DFT results

Crystal & Space group & Case & Method & Remark & Result \\
\hline
Cd2Sn2S3Se & Cm & - & r²SCAN & - & B0 51 GPa \\
MnFeB2 & Imm2 & - & HSE & doubtful: a missing or small moment may come from starting with too little spin, or none & wavenumber of the lowest-lying optical phonon at the Brillouin zone centre (negative if imaginary) 275.7 cm⁻¹ \\
Ba2Ag2SeTeF2 & P4mm & -1.5% biaxial strain in the (100) plane & GGA-PBEsol & - & theoretical smallest valence-to-conduction band gap at the same k-point 1.302 eV \\
ZrRhNiGa & F-43m & - & r²SCAN & - & density of states within about 0.2 eV of the Fermi energy 0.720 states/eV per atom; Fermi-surface average of vF 3.673 10⁵ m/s \\
Au5AgGa & P4/mmm & - & GGA-PBEsol & - & formation energy per atom -0.07 eV atom⁻¹ \\
HfNbTi2N2 & Pm & - & r²SCAN & - & formation energy per atom -1.31 eV atom⁻¹ \\
K2Mg2SbBi & P4mm & - & r²SCAN & doubtful & reciprocal of the direction-averaged inverse hole effective mass 0.524 m₀ \\
Co2Fe & C2/c & ε_[010] = +1.2%, uniaxial & EAM (force field) & without LO-TO splitting & highest optical phonon frequency at Γ 308 cm⁻¹ \\
Ta5Rh & P4/mmm & - & GGA-PBEsol & - & unit-cell parameter a 3.240 Å; unit cell dimension c 9.679 Å; volumetric mass density 16.47 g cm⁻³; mean NN distance 2.793 Å \\
Ge5Si2C & P3m1 & ε_[11-20] = -1.5%, uniaxial & SevenNet-0 (machine-learned potential) & - & strain energy Es 0.713 meV per atom; uniaxial tensile stress (negative in compression) -0.781 GPa \\
Be2CdHgSe4 & I-4 & - & PBEsol+SOC & - & wavenumber of the lowest-lying optical phonon at the Brillouin zone centre (negative if imaginary) 46.15 cm⁻¹ \\
Al3N2P & I-4m2 & - & HSE & - & mean atomic volume 13.1 Å³/atom \\